Simulation summary

With rVV10, we obtain for C2ClNO [#2] (1.5 GPa) a min. optical phonon freq. at Γ (imag. as negative) of 77.59 cm-1.
With r²SCAN, we obtain for NbSnO4 [P213] a ρ of 5.201 g/cc, a mean distance to the closest neighbouring atom of 1.876 Å, a length of lattice vector a of 7.060 Å and a Nb-site bond length averaged over the 4 nearest neighbours of 1.845 Å.
Calculations on Ba2InPO6 [Fm-3m] (+2.25% biaxial strain in the (001) plane, other dimensions held) with PBEsol yield a strain energy per atom of 13.30 meV/atom and an avg. in-plane stress (+ = tension) of 7.255 GPa.
Calculations on Ga2Al2P3Sb [C2] with LDA yield a min. optical phonon freq. at Γ (imag. as negative) of 91.70 cm-1.